First-principles data

Sn₃TiS₃Se₅ in P3m1, uniaxial strain ∥ [1-100]: +1.6% by r2SCAN+D3(BJ) (remark: without LO-TO splitting) => highest Γ-point phonon frequency 333 1/cm
1T-ZrS₂ by HSEsol => calculated E_gap 1.58 eV; vs observed: band gap 1.82 eV
BiZnI in Cmcm, uniaxial strain ∥ [001]: -0.8% by rVV10 => E(ε) − E(0) 0.233 meV per atom, applied uniaxial stress (σ > 0 for tension) -0.253 GPa
ordered MnAl₁.₅In₀.₅ in Fmmm by hybrid DFT (HSE06) (remark: doubtful) => bulk modulus B 58 GPa
CoBaS₂O₈ in C2/m by r2SCAN+rVV10 => calculated E_gap 1.72 eV
Pb₄SrSe₂S₃ in Immm by hybrid DFT (HSE06) => calculated E_gap 1.43 eV
InAuPt₂ in P4/mmm by MS1 => cell volume per atom 16.3 Å^3/atom
LiAuCa in Cm by OFR2 (remark: doubtful: the cell isn't fully relaxed) => average DOS within approximately ±0.4 eV of the Fermi level 0.479 states/eV per atom